SnIn2Te in I-42d by HSE06 → HSE06 BTE mean free path Λ_50 at 50% thermal conductivity accumulation at 300 K 78.4 nm, proportion of heat-carrying phonon scattering due to 4-phonon interactions at 300 K (Peierls-Boltzmann equation, HSE06 hybrid functional) 17.7 %
ZnBeGe2Sb4 in I-42m by HSE06 → HSE06 BTE mean free path Λ_50 at 50% thermal conductivity accumulation at 300 K 541.1 nm, proportion of heat-carrying phonon scattering due to 4-phonon interactions at 300 K (Peierls-Boltzmann equation, HSE06 hybrid functional) 11.0 %
double perovskite Ba2MnWO6 in Fm-3m by HSE06 → HSE06 BTE mean free path Λ_50 at 50% thermal conductivity accumulation at 300 K 7.7 nm, proportion of heat-carrying phonon scattering due to 4-phonon interactions at 300 K (Peierls-Boltzmann equation, HSE06 hybrid functional) 15.4 %
MgNi4O8 in R-3m by HSE06 → HSE06 BTE mean free path Λ_50 at 50% thermal conductivity accumulation at 300 K 74.1 nm, proportion of heat-carrying phonon scattering due to 4-phonon interactions at 300 K (Peierls-Boltzmann equation, HSE06 hybrid functional) 2.8 %
Cu2CoSiO5 in C2/m by HSE06 → HSE06 BTE mean free path Λ_50 at 50% thermal conductivity accumulation at 300 K 33.7 nm, proportion of heat-carrying phonon scattering due to 4-phonon interactions at 300 K (Peierls-Boltzmann equation, HSE06 hybrid functional) 19.2 %
VGaMgO4 in P4122 by HSE06 → HSE06 BTE mean free path Λ_50 at 50% thermal conductivity accumulation at 300 K 142.4 nm, proportion of heat-carrying phonon scattering due to 4-phonon interactions at 300 K (Peierls-Boltzmann equation, HSE06 hybrid functional) 2.3 %, fraction of bulk lattice thermal conductivity retained at a grain size of 50 nm at 300 K (HSE06) 31.6 %
Ca2La2In2N in I41/amd by HSE06 → HSE06 BTE mean free path Λ_50 at 50% thermal conductivity accumulation at 300 K 16.7 nm, proportion of heat-carrying phonon scattering due to 4-phonon interactions at 300 K (Peierls-Boltzmann equation, HSE06 hybrid functional) 9.4 %
CuY4Te3 in Cmmm by HSE06 → HSE06 BTE mean free path Λ_50 at 50% thermal conductivity accumulation at 300 K 18.2 nm, proportion of heat-carrying phonon scattering due to 4-phonon interactions at 300 K (Peierls-Boltzmann equation, HSE06 hybrid functional) 13.6 %
monoclinic MoGd2O6 by HSE06 → HSE06 BTE mean free path Λ_50 at 50% thermal conductivity accumulation at 300 K 19.4 nm, proportion of heat-carrying phonon scattering due to 4-phonon interactions at 300 K (Peierls-Boltzmann equation, HSE06 hybrid functional) 5.3 %, fraction of bulk lattice thermal conductivity retained at a grain size of 50 nm at 300 K (HSE06) 74.6 %
CrCaLiF6 in P-31c by HSE06 → HSE06 BTE mean free path Λ_50 at 50% thermal conductivity accumulation at 300 K 13.4 nm, proportion of heat-carrying phonon scattering due to 4-phonon interactions at 300 K (Peierls-Boltzmann equation, HSE06 hybrid functional) 8.7 %, κ_L enhancement of the isotopically pure crystal over natural abundance at 300 K in HSE06 0.18 %
Gd2CaTe4 in P2/m by HSE06 → HSE06 BTE mean free path Λ_50 at 50% thermal conductivity accumulation at 300 K 23.6 nm, proportion of heat-carrying phonon scattering due to 4-phonon interactions at 300 K (Peierls-Boltzmann equation, HSE06 hybrid functional) 8.0 %
HfTe4 in P4/mcc by HSE06 → HSE06 BTE mean free path Λ_50 at 50% thermal conductivity accumulation at 300 K 48.5 nm, proportion of heat-carrying phonon scattering due to 4-phonon interactions at 300 K (Peierls-Boltzmann equation, HSE06 hybrid functional) 2.8 %